formula & space group & functional & bulk modulus [GPa] \\
\hline
orthorhombic Ca1 La1 O4 Y1 & Pnma & DFT (r2SCAN) & 126 \\
Sc2ZrC2Bi2 & R3m & r²SCAN+D4 & 62 \\